Calculated properties

crystal; symmetry; system; method; remark; result
tetragonal LiMgBN2; I-4m2, #119; -; DFT (r2SCAN); -; theoretical band gap 3.00 eV
cubic Cs2SrCdCl6; Fm-3m, #225; -; TASK; -; average electron effective mass 0.61 m0
orthorhombic GaIn3Sb3As; Pmm2, #25; -; DFT (r2SCAN); without LO-TO splitting; highest optical phonon frequency at Γ 217 cm^-1
trigonal MgHg3S4; P3m1, #156; +2.25% shear strain between [1-100] and [0001]; hybrid DFT (HSE06); -; "theoretical smallest valence-to-conduction band gap at the same k-point 0.980 eV; energy relative to the unstrained structure 0.631 meV per atom; shear stress τ 0.357 GPa"